Simulation summary

HSE12s predicts that the (0 1 0) facet of In₂GaP₂Sb [Cm, #8] (8.4 Å thick layer) has an electron affinity of 3.7 eV.